Simulation summary

rutile germanium dioxide (P4_2/mnm), B interstitial defect, using elemental reference phases for the atomic chemical potentials / r²SCAN with HSE06 band edges (remark: a lower state may be missing; an unsure finite-size correction; not checked against measurements) / defect formation energy with E_F halfway between the VBM and CBM: -1.39 eV / ground-state defect charge for E_F − E_V = E_g/2: 3 e
alpha-arsenic telluride (C2/m), In on the As site, Wyckoff letter i, multiplicity 4, first shell of 6 Te, mean neighbour distance 2.87 Å, atoms exchanged with the pure elements / rev-vdW-DF2 with HSE06 band edges (remark: not checked against measurements) / defect formation energy with E_F halfway between the VBM and CBM: -0.45 eV / ground-state defect charge for E_F − E_V = E_g/2: 0.00 e